First-principles data

LDA on r²SCAN+rVV10 geometries run on slab of Pca2_1 Hf0.5Zr0.5O2(001) in contact on both sides with the Si face of short-circuited CoSi2(001) electrodes, 8 cation planes thick, ordered alloy, fluorite-type CoSi2 strained to fit the film, abrupt single-domain model, polarization counted from cubic fluorite, with 1/2 N added for each outermost cation at its top interface, polarized away from the top interface (remark: not checked against measurements; the electrode is strained by up to 5.1%; includes any change in the interface's reconstruction) finished: energy change from the stoichiometric interface (relative to N2 at 0 K, uncorrected) = -2.01 eV per N added
HSE06-D3//r²SCAN+rVV10 run on AsH3 adsorbed on Si(111), with one Cl on each top Si atom, coverage 0.87 per nm², intact (remark: not checked against measurements) finished: adsorption energy (negative if bound) = -0.20 eV
r2SCAN run on a-In2O3, In atom (neighbours O at 2.08, 2.14, 2.26, 2.29 and 2.32 Å; H at 1.85 Å; nearest metal In at 3.04 Å; 1.85 Å from the defect) at an O vacancy holding one H (charge -1; as H on metal; the missing O was bonded to 4 In; nearest metals In at 1.9 Å, In at 2.2 Å, In at 2.4 Å, In at 2.4 Å and In at 3.4 Å) (remark: such values missed their lab check, which had only other elements; a learned potential made the glass; it may ionize in a larger cell; metals trap two of the electrons, and in HSE06 such forms are almost never as stable as charge +1; includes a lasting rearrangement of the glass) finished: quadrupole coupling C_Q of ¹¹⁵In = -276 MHz, field-gradient asymmetry η = 0.56
ωB97M-V/SMD//B3LYP-D4 run on Ge(OH)3-GeH3 as a germanium cluster model, Ge-Ge bond oxidized by H2O2(aq) with NH3(aq), +3 explicit H2O, [preassociated etchant] = 1 M, stepwise oxidation (remark: this method missed its lab check; probably too high, as this functional overestimates saddles with a long O-O bond) finished: electronic energy of the second transition state relative to the separated reactants (Ge-O forms, Ge-Ge breaks, O-O breaks and 2 H transfers) = 33.5 kJ/mol
r²SCAN with HSE06 band edges run on YAl3N4 (space group Cm, #8), Pd substitutional on Y (Pd_Y), alloy with ordered site occupancies (remark: less sure for a partly filled d or f shell; a charge may not be stable; an unsure finite-size correction; the carriers may be the host's own; the host's gap may be too narrow) finished: transition level above valence band (+3/+2) = 0.18 eV, transition level below conduction band (+3/+2) = 3.53 eV
ωB97X-D3(BJ) run on the gas-phase protolysis SnCl4 + H2O2 → Sn(OOH)Cl3 + HCl finished: reaction entropy at 298 K and 1 bar = 6.6 J/(mol K), zero-point contribution to the reaction enthalpy = -10.6 kJ/mol
PBEsol ΔSCF on r²SCAN+rVV10 geometries run on hydroxylated monoclinic ZrO2(001), with 7.5 bridging OH per nm², C atom (in C12H29N3Ta; bonded to 3 H and C; one of 7 alike) of the adsorbed product of the step O-H* + Ta(NtBu)(NEt2)3 → O-Ta(NtBu)(NEt2)2* + HNEt2, coverage 0.93 per nm² (remark: not checked against measurements; the product may have lower forms) finished: core-level C 1s binding-energy shift (relative to C bonded to 3 H and C in gaseous Ta(NtBu)(NEt2)3, C-C 1.53 Å) = -0.34 eV
r2SCAN run on a-In–Ga–Zn–O with cation ratio In:Ga:Zn = 1:2:1, O atom (neighbours Ga at 1.94 Å (which has 5 O), Zn at 2.02 Å (4 O), Ga at 2.03 Å (4 O), In at 2.31 Å (4 O); 1.83 Å from the defect) at an O vacancy with one H 3.8 Å away (charge 0; as H on metal; the missing O was bonded to 1 In and 2 Ga; the metals nearest to the vacant site are In at 1.5 Å, Ga at 1.8 Å, Zn at 2.3 Å, Ga at 2.8 Å and Zn at 3.7 Å) (remark: a learned potential made the glass; this form is never the stable one in HSE06) finished: net s spin on the atom (in its PAW sphere) = 0.005 electrons, net p spin on the atom (in its PAW sphere) = 0.071 electrons
r²SCAN ΔSCF run on amorphous GaZnO_x (Ga/Zn = 5/1), Ga atom (with a share of the trapped electrons; neighbours O at 1.78, 1.96 and 2.01 Å; nearest metal Ga at 2.38 Å; 3.2 Å from the defect) at interstitial H (charge -1; as a hydroxyl; nearest metals Ga at 2.4 Å, Ga at 2.5 Å, Ga at 2.9 Å, Ga at 3.0 Å and Ga at 3.2 Å) (remark: not checked against measurements; a learned potential made the glass; metals trap two of the electrons; includes a lasting rearrangement of the glass; without the cell's charged background, about 0.2 eV higher per unit of positive charge) finished: core-level Ga 2p binding-energy shift (relative to its element's mean in the defect-free film) = -0.84 eV
r2SCAN run on amorphous In-Ga oxide (In:Ga = 2:1), O atom (bonded to 2 In and 2 Ga; 3.35 Å from the defect) at an O vacancy holding one H (charge +1; as H on metal; the missing O was bonded to 4 In; nearest metals In at 2.2 Å, In at 2.2 Å, In at 2.4 Å, In at 2.6 Å and In at 3.6 Å) (remark: such values missed their lab check; a learned potential made the glass; the sign means little, as η is near 1) finished: quadrupole coupling C_Q of ¹⁷O = 3.03 MHz, field-gradient asymmetry η = 0.96
HSE06 run on SiO2 on Si0.75Ge0.25(001) strained to Si, Ge atom (bonded to 3 Si at 2.42 to 2.71 Å and 1 Ge at 2.44 Å; 3.5 Å from the defect's centre; 6.5 Å into the Si0.75Ge0.25 from the other interface) at a Si vacancy (charge -2; 8.9 Å into the Si0.75Ge0.25 from the interface) in a stack (remark: one small model of the interface; the alloy is an ordered stand-in) finished: intrinsic-atomic-orbital (IAO) charge of Ge (ground state) = -0.18 e
optB88-vdW on rev-vdW-DF2 geometries run on pristine (10-10) surface of wurtzite ZnO, ordered monolayer of the sulfonic acid C6H6O3S (R-SO3H → RSO3* + H*, R = phenyl, H* on a surface anion), grafting density 2.39 molecules/nm², 2 per simulation cell (remark: not checked against measurements) finished: reaction energy per molecule (from the uncoated surface and the gas, negative if favourable) = -3.24 eV
HSE06 run on H interstitial near the Al2O3–Ge(001) interface, d = 7.0 Å into Ge, interface 2, lower Ge (001)/Al2O3, q = +1: bonded to 2 Ge, q = -1: bonded to 1 Ge (remark: one site in one model; this method missed its lab check) finished: transition level above valence band of Ge (+1/-1) = 0.32 eV, transition level below conduction band of Ge (+1/-1) = 0.35 eV, transition level above valence band of amorphous Al2O3 (+1/-1) = 2.57 eV, transition level below conduction band of amorphous Al2O3 (+1/-1) = 2.87 eV
PBEsol run on OH-terminated amorphous InGaZnO4 (6.9 OH nm⁻²), band of the symmetric Si-Cl stretch of Cl bonded to Si (mixed with the Si-Si stretch of Si bonded to three Cl and Si; the highest in wavenumber of 3 such; one mode per cell) at the reacting site before the step O-Si(SiCl3)Cl2* + H2O → O-Si(SiCl3)Cl(OH)* + HCl (earlier: Si2Cl6 binds at O-H and loses Cl as HCl; SiCl3 = trichlorosilyl), 1.2 nm² supercell (remark: such values missed their lab check in r2SCAN+rVV10; one small patch, and a learned potential made the glass) finished: harmonic wavenumber = 593 cm-1
HSE06 ΔSCF on r²SCAN+rVV10 geometries run on clean (-111)-oriented monoclinic HfO2 surface, C atom (in C2F3O2; bonded to 2 O and C) of reacted CF3COOH (split into C2F3O2 (on Hf) and H (on O)), adsorption density 0.76 nm⁻² (remark: its lab check passed, but had no case like this; other products may be lower; less sure, as electrons probably drifted into a level that the hole pulls down) finished: core-level C 1s binding energy (from the vacuum level of the adsorbate-free surface, calibrated to one measured line) = 294.66 eV
r²SCAN on HSE06 geometries run on rutile SnO2 (space group P42/mnm), Ga on Sn's site next to N on O's site, charge -1, spin 1/2, about C2v symmetry, nucleus: O with 2 Sn at 2.03 to 2.04 Å and 1 Ga at 2.04 Å, 2.85 Å from the atom with the most spin, mean of 4 alike (remark: in a test radical the isotropic part was over 25% off the all-electron value) finished: isotropic ¹⁷O hyperfine coupling a = -1.55 MHz, axial ¹⁷O hyperfine coupling b (A∥ = a + 2b) = -2.21 MHz